Crystal  Space group  Case  Method  Remark  Result  lab value
cobalt trifluoride  R-3c  -  RPBE//rev-vdW-DF2  not checked against measurements; open d shells are described poorly without a U  ΔfH at T = 298 K, harmonic, referenced to Co(s) + F2(g) at p(F2) = 1 bar -1.573 eV atom⁻¹  -
gas-phase dissociative electron attachment e⁻ + PGMEA → CH3CHOC(O)CH3 + CH2OMe⁻ (rearranged)  -  parent molecule: 1-methoxy-2-propyl acetate  ωB97M-V//ωB97X-D3(BJ)  not checked against measurements  0 K thermochemical threshold energy 1.80 eV  -
SiN(CH3)2 adsorbed on Si-terminated IrSi(011) (axes b < a < c)  -  -  r2SCAN+rVV10//rev-vdW-DF2  the same calculation in rev-vdW-DF2 missed its lab check  formation energy ΔEf with respect to gaseous CH4, NH3, SiH4 and H2 0.09 eV  -
amorphous InGaZnO4  -  O atom (bonded to 3 In and 1 Zn; 3.18 Å from the defect) at an O vacancy holding two H (charge 0; as two H on metals; the missing O was bonded to 1 Ga and 3 Zn; nearest metals Zn at 1.7 Å, Zn at 1.9 Å, Zn at 2.5 Å, Ga at 3.1 Å and In at 3.4 Å)  r2SCAN  not checked against measurements; a learned potential made the glass; with the core hole its sign may differ  initial-state O 1s core-level binding energy shift relative to the O average in the defect-free film -0.01 eV; O 1s binding energy shift without final-state effects, relative to the same atom in the absence of the defect -0.04 eV  -
Si impurity at the Σ5 (210)[001] symmetric tilt grain boundary in face-centered cubic Cu  -  one segregated atom for every 0.86 nm² of boundary  RPBE  only its sign in r2SCAN was checked against measurements  Rice-Wang change in cleavage work per impurity atom (negative when embrittling), impurity at its minimum-energy site on either cleaved surface 0.05 eV  -
Cu2O(100) with 5.6 bridging OH per nm² (a model of copper's native oxide)  -  reaction O-H* + HfCp(NMe2)3 → O-Hf(C5H5)(NMe2)2* + HNMe2 (HfCp(NMe2)3 = (cyclopentadienyl)tris(dimethylamido)hafnium), 1.43 nm² cell, gas at 10 Pa  transition-state theory on optB88-vdW//r2SCAN+rVV10  r2SCAN+rVV10 missed its lab check on sticking probabilities  Arrhenius activation energy for reaction from the adsorbed state (250 °C) 0.19 eV; log10 of the rate constant from the adsorbed state in s⁻¹ at 250 °C 9.7; base-10 logarithm of the reverse rate coefficient in s⁻¹ at 250 °C 6.8; log10 of the fraction of impinging molecules that react at 250 °C 0.0  -
substitutional Zn on an Hf site near the amorphous HfO2/amorphous InGaZn4O7 interface  -  4.7 Å into the amorphous HfO2 from interface 1, at a site bonded to 7 O, Fermi level at the VBM of amorphous InGaZn4O7, against hcp Zn and hcp Hf  HISS  one site in one model; a hybrid's energy for a metal is a doubtful reference; not checked against measurements  E_form(q = 0) 9.10 eV  -
tungsten disilicide  I4/mmm  free-standing [100] nanowire (d = 1.26 nm), 30 atoms/cell, cell formula W10Si20  r2SCAN  -  mean bond-length relaxation (d_relaxed − d_ideal)/d_ideal from the ideal cut -1.1 %; maximum internuclear distance across the wire 11.8 Å  -
ordered Hf0.5Zr0.5O2  Pc  Al–vacancy complex (Al_Hf–Vac_O), polar orthorhombic phase, Hf and Zr in alternate (001) planes, charge +2, spin 1/2, on the O site with 2 Hf and 2 Zr at a mean 2.19 Å, about C1 symmetry, nucleus: Zr with 7 O at 2.01 to 2.36 Å, 2.36 Å from the atom with the most spin  r2SCAN on HSE06 geometries  the isotropic part lacks core polarization; in a test radical the isotropic part was over 25% off the all-electron value  Zr-91 spin-dipolar hyperfine constant A_dip (A∥ = A_iso + 2A_dip) -0.70 MHz  -
Ga2O3 in the amorphous state  -  Ga atom (bonded to 5 O at 1.83 to 2.11 Å), defect-free quenched configuration #2  r2SCAN with semicore states  such values missed their lab check; a learned potential made the glass  ⁷¹Ga quadrupole coupling constant (C_Q) 14.0 MHz  -
zirconium trialuminide  I4/mmm  (101) facet, outer planes as cut: Al/Al/Al/Al at depths of 0.0/0.5/1.0/1.5 Å, number 1 by rising energy of 2 such terminations, which differ deeper down, axes: 4.0 × 4.0 × 17.3 Å  rev-vdW-DF2  not checked against measurements  E_vac − EF 4.7 eV  ZrAl3 (phase not stated): work function 3.31 eV (1400 K, approximate)
wurtzite-structure AlN with 33.3% of its cation sites occupied by Y  -  (0001) film, equibiaxial strain -1%, one SQS realization, cell contents Al32Y16N48  PBEsol  not checked against measurements  static dielectric constant perpendicular to c at fixed strain 10.84; static relative permittivity εr along c at constant strain 13.88  -
CHNH* → HCN* + H* on Al/Ir-terminated IrAl(110)  -  -  RPBE//rev-vdW-DF2  -  activation energy from the adsorbed reactant 1.43 eV  -
the reaction CH3CH2CHC* → CH3CHCHC* + H* on Al/Rh-terminated RhAl(110)  -  -  rev-vdW-DF2  this method missed its lab check  activation energy from the adsorbed reactant 0.84 eV  -
gas-phase reaction VO(OiPr)3 → V(O)H(OiPr)2 + Me2CO  -  -  PBE0-D3(BJ)  not checked against measurements  reaction enthalpy at 298 K 181.4 kJ mol⁻¹; reaction entropy change at 298 K, 1 bar 206 J/(mol K)  -
clean Al-adatom-reconstructed AlN(0001)-2×2  -  reaction SiH4(g) → SiH3* + H* (dissociative adsorption; SiH3 goes to the Al adatom and H to the Al rest atom) at an adatom and the nearest rest atom (bare Al and bare Al), 1.00 nm² supercell  transition-state theory on HSE06-D3(BJ)//r2SCAN+rVV10  r2SCAN+rVV10 missed its lab check on barriers; other bonds change too  decadic logarithm of the rate of passage over the barrier (s⁻¹ per empty site) starting from gas at 1 Torr and 1600 °C 4.6  -
reaction Al(MeCp)(CH3)* → Al(MeCp)* + CH3* on Al/Sc-terminated Al3Sc(111)  -  -  optB88-vdW//rev-vdW-DF2  the same calculation in rev-vdW-DF2 missed its lab check  activation energy from the adsorbed reactant 0.72 eV  -
MoF5 adsorbed on the F-precovered (9.7 nm⁻²), Si-terminated (112) surface of tetragonal MoSi2  -  surface cell area 1.24 nm²  r2SCAN+rVV10//rev-vdW-DF2  the same calculation in rev-vdW-DF2 missed its lab check on clean surfaces; the surface itself rearranges; the layer rearranges into a higher form than its reference, and a lower one may exist; an adsorbed state may be short-lived; it may split as it lands; may include a further rebuilding of the surface  adsorption energy, with more negative values meaning stronger binding -1.15 eV; shift in adsorption energy vs. the clean surface (positive if weaker) 2.26 eV  -
Pt_5 on clean TaC(100)  -  lowest-lying isomer found, unreacted with the support  r2SCAN+rVV10  this method missed its lab check; a larger cell may hold a lower, longer shape  island binding energy per atom with respect to well-separated adatoms (> 0 if bound) 0.58 eV; E_(N−1) + E1 − EN (adsorbed clusters and isolated adatom) 0.84 eV; ΔE per atom relative to bulk metal 0.46 eV; binding energy per atom relative to free atoms (positive = bound) 5.65 eV; ΔE of fission into supported clusters of size 3 and 2 0.79 eV  -
free-standing HfO2 slab (parent phase: polar orthorhombic Pca21, orientation: (101), cation layers: 8)  -  polar axis along c, under +3% biaxial strain, clean surfaces  PBEsol on r2SCAN+rVV10 geometries  not checked against measurements  energy of the equally strained parent crystal relative to the unstrained bulk monoclinic (P21/c) phase 124.1 meV per cation  -
gaseous TiO(OH)2  -  name: dihydroxooxotitanium  CCSD(T)//ωB97X-D3(BJ)  not checked against measurements  vertical ionization energy 11.84 eV; adiabatic IE 10.38 eV; vertical EA 0.84 eV; adiabatic electron affinity 1.14 eV; vertical detachment energy of the anion 1.33 eV  -
MnP-type NiSi(010) / about 5 Å of melt-quenched TiN / MnP-type NiSi(010) junction  -  most stable of 3 small samples, stacking sequence given bottom to top, close-packed rows aligned  PBEsol  the same calculation in r2SCAN missed its lab check; a learned potential made the glass; the film has reacted with the leads  W_sep (rigid) at the weakest rigid cut 3.46 J m-2; relaxed W_sep at the weakest rigid cut 2.12 J m-2; rigid work of separation (between the lower NiSi and the TiN) 3.54 J/m²; rigid work of separation (between the TiN and the upper NiSi) 3.46 J/m²  -
clean (100) surface of MgO  -  reaction Mg* + NbCl5(g) → [1 Nb in Mg's place, with 3 Cl adsorbed]* + MgCl2(g) at a top Mg atom (originally bonded to 5 O), 1.41 nm² surface cell  HSE06-D3(BJ)//r2SCAN+rVV10  not checked against measurements  conversion reaction energy -1.83 eV  -
Pd grown pseudomorphically on Cu(100)  -  -  PBEsol  the same calculation in r2SCAN+rVV10 missed its lab check on wetting  formation energy per atom of monolayer 1 relative to the unstrained bulk metal (negative = wetting) -0.03 eV; per-atom energy of added monolayer 2 with the unstrained bulk metal as zero 0.19 eV; per-atom energy of added monolayer 3 with the unstrained bulk metal as zero 0.16 eV; excess surface energy of the monolayer-covered substrate over the bare substrate, bulk-metal reference -0.07 J m-2; adsorption energy per atom of the first monolayer, free-atom reference (positive = exothermic) 4.47 eV; burial energy per atom of the first monolayer, below the substrate's top layer 0.02 eV  -